Crystal	Space group	Theory	Result
hexagonal TiPo	#194	r2SCAN	ε_2^inter(3 eV) 7.7; ε_2^inter(5 eV) 13
cubic HfPt2Zn	#225	r2SCAN	ε_2^inter(3 eV) 7.4; ε_2^inter(5 eV) 8.6
orthorhombic cobalt monophosphide	#36	r2SCAN	ε_2^inter(0.5 eV) 34; ε_2^inter(0.75 eV) 26; ε_2^inter(1 eV) 22; ε_2^inter(1.25 eV) 22; ε_2^inter(1.5 eV) 26; ε_2^inter(2 eV) 23
Mg2IrAg2	I4/mmm	r2SCAN	ε_2^inter(0.5 eV) 40; ε_2^inter(0.75 eV) 23; ε_2^inter(1 eV) 27; ε_2^inter(1.25 eV) 26; ε_2^inter(1.5 eV) 27; ε_2^inter(2 eV) 12
monoclinic Y6GeC2S3	#12	r2SCAN	ε_2^inter(0.5 eV) 6.7; ε_2^inter(0.75 eV) 10; ε_2^inter(1 eV) 9.4; ε_2^inter(1.25 eV) 8.5; ε_2^inter(1.5 eV) 8.6; ε_2^inter(2 eV) 8.2
tetragonal La2ScIn	#123	r2SCAN	ε_2^inter(0.5 eV) 71; ε_2^inter(0.75 eV) 48; ε_2^inter(1 eV) 36; ε_2^inter(1.25 eV) 45; ε_2^inter(1.5 eV) 34; ε_2^inter(2 eV) 18
tetragonal Ba2In4GaSn3	#115	r2SCAN	ε_2^inter(0.5 eV) 44; ε_2^inter(0.75 eV) 33; ε_2^inter(1 eV) 21; ε_2^inter(1.25 eV) 20; ε_2^inter(1.5 eV) 21; ε_2^inter(2 eV) 28
orthorhombic Bi2ZnF11	#72	r2SCAN	ε_2^inter(3 eV) 1.5; ε_2^inter(5 eV) 1.4
hexagonal BaMg6Ga4	#187	r2SCAN	ε_2^inter(0.5 eV) 74; ε_2^inter(0.75 eV) 53; ε_2^inter(1 eV) 47; ε_2^inter(1.25 eV) 38; ε_2^inter(1.5 eV) 33; ε_2^inter(2 eV) 37
tetragonal VWN	#129	r2SCAN	ε_2^inter(3 eV) 21; ε_2^inter(5 eV) 16
tetragonal La2MgNi3Ge4	#115	r2SCAN	ε_2^inter(3 eV) 13; ε_2^inter(5 eV) 9.8
orthorhombic MgAuGa	#62	r2SCAN	ε_2^inter(3 eV) 14; ε_2^inter(5 eV) 3.3
tetragonal Cu4Al	#87	r2SCAN	ε_2^inter(0.5 eV) 44; ε_2^inter(0.75 eV) 38; ε_2^inter(1 eV) 12; ε_2^inter(1.25 eV) 5.7; ε_2^inter(1.5 eV) 3.2; ε_2^inter(2 eV) 1.5
orthorhombic Sr3Ag4In4	#71	r2SCAN	ε_2^inter(0.5 eV) 69; ε_2^inter(0.75 eV) 38; ε_2^inter(1 eV) 33; ε_2^inter(1.25 eV) 24; ε_2^inter(1.5 eV) 17; ε_2^inter(2 eV) 15
hexagonal Hf4Al3C6	#194	r2SCAN	ε_2^inter(3 eV) 9.3; ε_2^inter(5 eV) 8.7
tetragonal Ba2CaAu3Bi4	#115	r2SCAN+rVV10	ε_2^inter(3 eV) 13; ε_2^inter(5 eV) 6.2
Sr2Cu6Sb5	I4/mmm	r2SCAN	ε_2^inter(0.5 eV) 22; ε_2^inter(0.75 eV) 14; ε_2^inter(1 eV) 14; ε_2^inter(1.25 eV) 14; ε_2^inter(1.5 eV) 17; ε_2^inter(2 eV) 20
tetragonal Cu9ZnAl2	#123	r2SCAN	ε_2^inter(0.5 eV) 58; ε_2^inter(0.75 eV) 17; ε_2^inter(1 eV) 7.1; ε_2^inter(1.25 eV) 4.0; ε_2^inter(1.5 eV) 2.5; ε_2^inter(2 eV) 2.0
cubic La3Al	#221	r2SCAN	ε_2^inter(3 eV) 8.7; ε_2^inter(5 eV) 6.3
TaV4W5	P4/mmm	r2SCAN	ε_2^inter(3 eV) 20; ε_2^inter(5 eV) 22
tetragonal Rh2WIn	#123	r2SCAN	ε_2^inter(0.5 eV) 28; ε_2^inter(0.75 eV) 32; ε_2^inter(1 eV) 30; ε_2^inter(1.25 eV) 33; ε_2^inter(1.5 eV) 37; ε_2^inter(2 eV) 25
monoclinic Ti6Ni2N	#12	r2SCAN	ε_2^inter(3 eV) 15; ε_2^inter(5 eV) 7.7
tetragonal Ba2Zn5Si3	#99	r2SCAN	ε_2^inter(3 eV) 18; ε_2^inter(5 eV) 6.5
Sc4ZrZn	P4/mmm	r2SCAN	ε_2^inter(0.5 eV) 80; ε_2^inter(0.75 eV) 53; ε_2^inter(1 eV) 35; ε_2^inter(1.25 eV) 29; ε_2^inter(1.5 eV) 22; ε_2^inter(2 eV) 13
tetragonal SrLa2Au2	#127	r2SCAN	ε_2^inter(0.5 eV) 84; ε_2^inter(0.75 eV) 44; ε_2^inter(1 eV) 35; ε_2^inter(1.25 eV) 31; ε_2^inter(1.5 eV) 21; ε_2^inter(2 eV) 13
tetragonal IrAgZn2	#123	r2SCAN	ε_2^inter(3 eV) 9.5; ε_2^inter(5 eV) 8.9
orthorhombic Sr2CaN	#71	r2SCAN+rVV10	ε_2^inter(0.5 eV) 12; ε_2^inter(0.75 eV) 5.6; ε_2^inter(1 eV) 7.4; ε_2^inter(1.25 eV) 6.9; ε_2^inter(1.5 eV) 4.2; ε_2^inter(2 eV) 3.1
hexagonal Mg14CuSn	#187	r2SCAN	ε_2^inter(0.5 eV) 152; ε_2^inter(0.75 eV) 111; ε_2^inter(1 eV) 70; ε_2^inter(1.25 eV) 54; ε_2^inter(1.5 eV) 35; ε_2^inter(2 eV) 14
tetragonal Ca2Ni4GeSi3	#115	r2SCAN	ε_2^inter(0.5 eV) 79; ε_2^inter(0.75 eV) 54; ε_2^inter(1 eV) 38; ε_2^inter(1.25 eV) 21; ε_2^inter(1.5 eV) 16; ε_2^inter(2 eV) 9.6
Rh2Ir9Pt	P4/mmm	r2SCAN	ε_2^inter(0.5 eV) 117; ε_2^inter(0.75 eV) 71; ε_2^inter(1 eV) 49; ε_2^inter(1.25 eV) 42; ε_2^inter(1.5 eV) 38; ε_2^inter(2 eV) 34
orthorhombic CaNiGa3	#63	r2SCAN	ε_2^inter(3 eV) 14; ε_2^inter(5 eV) 7.7
monoclinic CaRhZn11	#12	r2SCAN	ε_2^inter(0.5 eV) 138; ε_2^inter(0.75 eV) 77; ε_2^inter(1 eV) 54; ε_2^inter(1.25 eV) 38; ε_2^inter(1.5 eV) 29; ε_2^inter(2 eV) 18